Simulation summary

Nb₄Ru₅Sc (P4/mmm)
functional: r²SCAN
shear modulus: 49.9 GPa
Young's modulus of elasticity: 139 GPa
ν: 0.39
density: 9.63 g/cm³
bulk modulus: 219 GPa
universal anisotropy: 1.0

IrTe₄W (Cm)
functional: r2SCAN+rVV10
shear modulus: 23.2 GPa
Young's modulus of elasticity: 58.0 GPa
ν: 0.25
density: 9.26 g/cm³
bulk modulus: 31.6 GPa
universal anisotropy: 3.9

FeTaO₄ (iron orthotantalate) (Pnc2)
functional: r2SCAN+U
shear modulus: 87.2 GPa
Young's modulus of elasticity: 229 GPa
ν: 0.32
density: 7.61 g/cm³
bulk modulus: 206 GPa
universal anisotropy: 0.17

Y2MgZn (P4/mmm)
functional: r²SCAN
shear modulus: 27.4 GPa
Young's modulus of elasticity: 69.6 GPa
ν: 0.27
density: 4.41 g/cm³
bulk modulus: 50.5 GPa
universal anisotropy: 2.6

Sr3UN4 (P2/c)
functional: r²SCAN
shear modulus: 58.1 GPa
Young's modulus of elasticity: 147 GPa
ν: 0.27
density: 6.71 g/cm³
bulk modulus: 105 GPa
universal anisotropy: 0.52

PbO₂ (plumbic oxide) (C2/m)
functional: r²SCAN
shear modulus: 29.7 GPa
Young's modulus of elasticity: 77.9 GPa
ν: 0.31
density: 9.01 g/cm³
bulk modulus: 39.4 GPa
universal anisotropy: 4.8
measured: PbO2 (plattnerite, P42/mnm): density 9.64 g/cm³; PbO2 (rutile type, P42/mnm): bulk modulus 175 GPa

CuInSSe₂Ti (Cmcm)
functional: r²SCAN
shear modulus: 28.1 GPa
Young's modulus of elasticity: 68.8 GPa
ν: 0.22
density: 5.61 g/cm³
bulk modulus: 38.7 GPa
universal anisotropy: 0.82

Ba2Hg (I4/mmm)
functional: r2SCAN+rVV10
shear modulus: 9.5 GPa
Young's modulus of elasticity: 24.1 GPa
ν: 0.27
density: 5.95 g/cm³
bulk modulus: 17.4 GPa
universal anisotropy: 0.40